Simulation summary

When N2* → 2 N* on F-precovered Mo(110) (10.7 F/nm²) (slab area 1.12 × 10⁻¹⁴ cm² per cell) is calculated with rev-vdW-DF2 (remark: this method missed its lab check on clean surfaces' barriers; the layer has a lower arrangement that the search missed; the layer rearranges into a higher form than its reference, and a lower one may exist), the transition-state energy relative to that on the clean surface, both referenced to the gas phase is 0.73 eV.

We ran r2SCAN+rVV10//rev-vdW-DF2 on the elementary step HCOOH* → HCOO* + H* on EtCp-covered Ru(0001) (1.9 EtCp nm⁻²) (slab area 1.59 × 10⁻¹⁴ cm² per cell) (remark: the same calculation in rev-vdW-DF2 missed its lab check on clean surfaces' barriers; the clean surface's cell may differ in width) and found that its transition-state energy relative to that on the clean surface, both referenced to the gas phase is -0.07 eV.